Computed values

formula, case, functional, remark, result
transition state of the gas-phase protolysis CrO2Cl2 + (CH3)2NNH2 → CrO2(CH3N(CH3)NH)Cl + HCl, on the singlet surface, ωB97X-D3(BJ), -, magnitude of the imaginary wavenumber 142 cm-1; sum of Hirshfeld charges on the atoms of the first reactant -0.43 e
Sn(CH₃)₂I₂ + HI → Sn(CH₃)I₃ + CH₄ protolysis transition state in the gas phase, on the singlet surface, ωB97X-D3(BJ), -, magnitude of the imaginary wavenumber 1185 cm-1; sum of Hirshfeld charges on the atoms of the first reactant 0.22 e
transition state of the gas-phase reaction Ru(C2H5)Cp(CO)2 + HOSiH2OSiH2OH → Ru(OSiH2OSiH2OH)Cp(CO)2 + C2H6, "singlet path, step 1 of 2; path: proton relay through the neighboring OH; second reactant: a molecular model of a pair of neighbouring silanols; surface modeled: silica", ωB97X-D3(BJ), -, magnitude of the imaginary wavenumber 972 cm-1; ruthenium–hydrogen interatomic distance for the additional bond joining the reactants 1.96 Å; Mayer bond order (MBO) of the additional Ru–H bond linking the reactants 0.17; sum of Hirshfeld charges on the atoms of the first reactant 0.53 e
transition state for the gas-phase ligand-exchange reaction SiCl(CH₂CH₃)₂(CH₃) + Zn(C₂H₅)₂ → SiCl(CH₂CH₃)₃ + Zn(C₂H₅)(CH₃), on the singlet surface, ωB97X-D3(BJ), -, magnitude of the imaginary wavenumber 110 cm-1; silicon–zinc interatomic distance for the additional bond joining the reactants 2.61 Å; Mayer bond order (MBO) of the additional Si–Zn bond linking the reactants 0.18; sum of Hirshfeld charges on the atoms of the first reactant -0.21 e
transition state for gas-phase abstraction from CoH(PF₃)₄ by atomic chlorine to give Co(PF₃)₄ and HCl, doublet reaction channel, ωB97X-V, -, magnitude of the imaginary wavenumber 881 cm-1; cobalt–chlorine interatomic distance for the additional bond joining the reactants 2.61 Å; Mayer bond order (MBO) of the additional Co–Cl bond linking the reactants 0.41; sum of Hirshfeld charges on the atoms of the first reactant 0.21 e; fragment spin population of reactant 1 0.90
transition state of the gas-phase protolysis Rh(hfac)(CO)2 + HI → RhI(CO)2 + Hhfac, "singlet path; Hhfac: hexafluoroacetylacetone (enol), hfac: hexafluoroacetylacetonate", ωB97X-D3(BJ), -, magnitude of the imaginary wavenumber 178 cm-1; sum of Hirshfeld charges on the atoms of the first reactant -0.22 e
the transition state of the gas-phase protolysis Al(CH3CH(CH3)O)(CH3)2 + HBr → Al(CH3CH(CH3)O)(CH3)Br + CH4, singlet path, ωB97X-D3(BJ), -, magnitude of the imaginary wavenumber 589 cm-1; sum of Hirshfeld charges on the atoms of the first reactant -0.05 e
second transition state in the aqueous cleavage of the Ti-N bond of Ti(OH)3-NHTi(OH)3 (a cluster model of the oxidised surface of a nitride of Ti) by HF2⁻ with NH4⁺, "3 further explicit waters, etchant at 1 mol/L, its parts already together, a path on which the metal first binds the new group; at this point: Ti-F forms", B3LYP-D4/C-PCM, -, magnitude of the imaginary wavenumber 59 cm-1; entering group–reaction centre–leaving group angle 79 °
transition state of the gas-phase abstraction Ti(CH3CH(CH3)O)4 + OH → Ti(CH3CH(CH2)O)(CH3CH(CH3)O)3 + H2O, doublet reaction channel, ωB97X-D3(BJ), -, magnitude of the imaginary wavenumber 1083 cm-1; sum of Hirshfeld charges on the atoms of the first reactant 0.14 e; fragment spin population of reactant 1 0.40
RuHF₄ + H₂ → RuH₂F₃ + HF protolysis transition state in the gas phase, doublet reaction channel, ωB97X-D3(BJ), spin-contaminated, magnitude of the imaginary wavenumber 1412 cm-1; ruthenium–hydrogen interatomic distance for the additional bond joining the reactants 1.87 Å; Mayer bond order (MBO) of the additional Ru–H bond linking the reactants 0.23; sum of Hirshfeld charges on the atoms of the first reactant -0.12 e; fragment spin population of reactant 1 0.96
"first transition state in the aqueous cleavage of the Zn-O bond of Zn(OH)(H2O)2-OZn(OH)(H2O)2 (a cluster model of an oxide of In, Ga, Zn or Sn, such as IGZO or ITO) by HF", "3 further explicit waters, etchant at 1 mol/L, a path on which the metal first binds the new group; at this point: Zn-F forms", B3LYP-D4/C-PCM, -, magnitude of the imaginary wavenumber 89 cm-1
transition state for gas-phase abstraction from Si(OCH₃)₄ by atomic oxygen to give Si(OCH₂)(OCH₃)₃ and OH, triplet pathway, ωB97X-D3(BJ), -, magnitude of the imaginary wavenumber 939 cm-1; sum of Hirshfeld charges on the atoms of the first reactant 0.13 e; fragment spin population of reactant 1 0.47
the transition state of the gas-phase abstraction Hf(N(CH3)2)3Cp + H → Hf(CH3NCH2)(N(CH3)2)2Cp + H2, doublet path, ωB97X-D3(BJ), -, magnitude of the imaginary wavenumber 792 cm-1; sum of Hirshfeld charges on the atoms of the first reactant 0.08 e; fragment spin population of reactant 1 0.43
transition state of the gas-phase oxidative addition Rh(hfac)(CO)2 + HI → RhH(hfac)I(CO)2, singlet path; hfac: hexafluoroacetylacetonate, ωB97X-D3(BJ), -, magnitude of the imaginary wavenumber 177 cm-1; sum of Hirshfeld charges on the atoms of the first reactant 0.06 e
transition state of the gas-phase ligand exchange Rh(EtCp)(CO)2 + AlCl3 → RhCl(CO)2 + Al(EtCp)Cl2, "2-step reaction in the singlet state, step 2", ωB97X-D3(BJ), -, magnitude of the imaginary wavenumber 72 cm-1; rhodium–chlorine interatomic distance for the additional bond joining the reactants 2.58 Å; Mayer bond order (MBO) of the additional Rh–Cl bond linking the reactants 0.40; sum of Hirshfeld charges on the atoms of the first reactant 0.13 e
transition state of the gas-phase insertion TaH3Cp2 + SiF2 → TaH2(SiHF2)Cp2, on the singlet surface, ωB97X-D3(BJ), -, magnitude of the imaginary wavenumber 163 cm-1; sum of Hirshfeld charges on the atoms of the first reactant 0.28 e
transition state for gas-phase oxidative addition of CH₄ to IrCl₃ to give IrH(CH₃)Cl₃, triplet pathway, ωB97X-D3(BJ), -, magnitude of the imaginary wavenumber 714 cm-1; sum of Hirshfeld charges on the atoms of the first reactant -0.15 e; fragment spin population of reactant 1 1.86
activated complex in the gas-phase protolytic reaction NbCl₅ + CH₃C(O)OH → Nb(CH₃C(O)O)Cl₄ + HCl, on the singlet surface, ωB97X-D3(BJ), -, magnitude of the imaginary wavenumber 111 cm-1; sum of Hirshfeld charges on the atoms of the first reactant 0.02 e
the transition state of the gas-phase ligand exchange TaH2Cl3 + SiH4 → TaH3Cl2 + SiH3Cl, singlet path, ωB97X-D3(BJ), -, magnitude of the imaginary wavenumber 231 cm-1; tantalum–silicon interatomic distance for the additional bond joining the reactants 3.17 Å; Mayer bond order (MBO) of the additional Ta–Si bond linking the reactants 0.23; sum of Hirshfeld charges on the atoms of the first reactant 0.02 e
TS of the addition channel leading to Mo(OH)(SH)Cl₄ in the gas-phase reaction of MoOCl₄ with H₂S, on the singlet surface, ωB97X-D3(BJ), -, magnitude of the imaginary wavenumber 1052 cm-1; sum of Hirshfeld charges on the atoms of the first reactant -0.02 e
SiCl(CH₃)₂(OH) + H₂O → SiCl(CH₃)(OH)₂ + CH₄ protolysis transition state in the gas phase, on the singlet surface, ωB97X-D3(BJ), -, magnitude of the imaginary wavenumber 1183 cm-1; silicon–hydrogen interatomic distance for the additional bond joining the reactants 1.79 Å; Mayer bond order (MBO) of the additional Si–H bond linking the reactants 0.16; sum of Hirshfeld charges on the atoms of the first reactant -0.01 e
transition state of the gas-phase ligand exchange Co(acac)2 + Si2H6 → CoH(acac) + CH3C(O)CHC(CH3)OSiH2SiH3, quartet path; acac: acetylacetonate, ωB97X-D3(BJ), -, magnitude of the imaginary wavenumber 72 cm-1; cobalt–silicon interatomic distance for the additional bond joining the reactants 2.80 Å; Mayer bond order (MBO) of the additional Co–Si bond linking the reactants 0.21; sum of Hirshfeld charges on the atoms of the first reactant 0.17 e; fragment spin population of reactant 1 2.91
activated complex of the insertion SiH₃N(CH₃)₂(g) + GeH₂(g) → CH₃N(CH₃)SiH₂GeH₃(g), on the singlet surface, ωB97X-D3(BJ), -, magnitude of the imaginary wavenumber 90 cm-1; silicon–hydrogen interatomic distance for the additional bond joining the reactants 2.11 Å; Mayer bond order (MBO) of the additional Si–H bond linking the reactants 0.20; sum of Hirshfeld charges on the atoms of the first reactant 0.08 e
transition state of the gas-phase oxidative addition Cu(acac) + H2O → CuH(acac)(OH), singlet path; acac: acetylacetonate, ωB97X-D3(BJ), -, magnitude of the imaginary wavenumber 542 cm-1; sum of Hirshfeld charges on the atoms of the first reactant 0.22 e
transition state of the gas-phase reaction Ru(dmpd)2 + Si(NH2)4 → Ru(dmpd)(NH2) + Si(NH2)3(CH(C(CH2)(CH3))2), "singlet path; second reactant: a molecular model of an amino group; surface modeled: silicon nitride; dmpd: 2,4-dimethylpentadienyl", ωB97X-D3(BJ), "another of the model's groups binds in the highest saddle, which may lie too low", magnitude of the imaginary wavenumber 212 cm-1; ruthenium–silicon interatomic distance for the additional bond joining the reactants 2.75 Å; Mayer bond order (MBO) of the additional Ru–Si bond linking the reactants 0.14; ruthenium–nitrogen interatomic distance for the additional bond joining the reactants 2.17 Å; Mayer bond order (MBO) of the additional Ru–N bond linking the reactants 0.40; sum of Hirshfeld charges on the atoms of the first reactant -0.11 e
the transition state of the gas-phase reaction CoCp(CO)2 + SiH(OSiH3)3 → CoH(CO)2 + Si(OSiH3)3(cyclo[CHCHCHCHCH]), singlet path; second reactant: a molecular model of a hydride; surface modeled: silica, ωB97X-D3(BJ), spin-contaminated, magnitude of the imaginary wavenumber 260 cm-1; cobalt–silicon interatomic distance for the additional bond joining the reactants 2.83 Å; Mayer bond order (MBO) of the additional Co–Si bond linking the reactants 0.23; sum of Hirshfeld charges on the atoms of the first reactant 0.34 e; absolute net spin density on the first-reactant fragment 0.00
transition state of the gas-phase oxidative addition Rh(hfac)(CO) + H2O → RhH(hfac)(OH)(CO), singlet path; hfac: hexafluoroacetylacetonate, ωB97X-D3(BJ), -, magnitude of the imaginary wavenumber 1018 cm-1; sum of Hirshfeld charges on the atoms of the first reactant 0.14 e
the transition state of the gas-phase protolysis SiH2(N(CH3)2)(OCH3) + CH3OH → SiH(N(CH3)2)(OCH3)2 + H2, singlet path, ωB97X-D3(BJ), -, magnitude of the imaginary wavenumber 1161 cm-1; silicon–hydrogen interatomic distance for the additional bond joining the reactants 1.89 Å; Mayer bond order (MBO) of the additional Si–H bond linking the reactants 0.15; sum of Hirshfeld charges on the atoms of the first reactant -0.10 e
transition state of the gas-phase oxidative addition Ir(acac)(cod) + CH3OH → IrH(CH3O)(acac)(cod), "singlet path; acac: acetylacetonate, cod: 1,5-cyclooctadiene", ωB97X-D3(BJ), -, magnitude of the imaginary wavenumber 1271 cm-1; sum of Hirshfeld charges on the atoms of the first reactant 0.14 e